Crystal & Symmetry & System & Theory & Remark & Result & observed \\
\hline
orthorhombic Ti$_2$Sn$_3$O$_{10}$ & Cmmm & - & AM05 & - & calculated smallest direct gap 1.539 eV & - \\
tetragonal Hf$_2$ZrTiO$_8$ & P-4m2 & - & GLLB-SC & - & calculated smallest direct gap 4.220 eV & - \\
orthorhombic ZnSiO$_3$ & Imm2 & relaxed from the Imm2 structure & DFT (PBEsol) & - & minimum optical phonon frequency ω$_{min}$ at the Γ point (imaginary modes negative) 106.3 1/cm; direction-averaged optical dielectric constant 4.112; n$_∞$ (orientational average) 2.028 & ZnSiO3 (amorphous): refractive index 1.65 (at 589 nm) \\
monoclinic Y$_6$ScGaN$_8$ & C2/m & [010] axis strained uniaxially by +3% & DFT (PBE) & - & calculated band gap E$_g$ 0.3 eV & - \\
AuSbTe2 & P3m1 & - & DFT (PBEsol) & - & E$_f$ 0.2 eV atom⁻¹ & - \\
cubic AgAu$_2$In & F-43m & - & WC & doubtful: it includes the strain energy of another functional's geometry & E$_f$ -0.1 eV atom⁻¹ & - \\
tetragonal Ta$_2$WRu$_9$ & P4/mmm & +0.5% biaxial strain parallel to (001) & DFT (PBEsol) & - & cell volume per atom 14 Å3/atom & - \\
stannite Cu$_2$CdSnSe$_4$ & I-42m & +1% biaxial strain parallel to (001) & DFT (LDA) & - & strain energy 0.987 meV per atom; average in-plane normal stress (+ tensile, − compressive) 0.681 GPa & - \\